Computed values

DD-PBE0 on HSE06 geometries run on zinc-blende Si0.5Ge0.5, B_Si–V_Si, an ordered alloy, charge 0, spin 1/2, about Cs symmetry, nucleus: Ge with 3 Si at 2.41 to 2.46 Å, 3.7 Å from the atom with the most spin, mean of 2 alike (remark: rough, as it's sensitive to the k-mesh; the isotropic part lacks core polarization) finished: isotropic ⁷³Ge hyperfine coupling a = -33.5 MHz, axial ⁷³Ge hyperfine coupling b (A∥ = a + 2b) = -2.70 MHz
HSE06 hybrid DFT run on diamond-cubic Ge (Fd-3m), vacancy of Ge next to a vacancy of Ge, at the measured lattice, charge -3, spin 1/2, about C1 symmetry, nucleus: Ge with 3 Ge at 2.49 to 2.52 Å, with the most spin (remark: probably depends on the cell's size; sensitive to the k-mesh; rough, as it's sensitive to the k-mesh; the isotropic part lacks core polarization) finished: isotropic ⁷³Ge hyperfine coupling a = -223 MHz, axial ⁷³Ge hyperfine coupling b (A∥ = a + 2b) = -7.80 MHz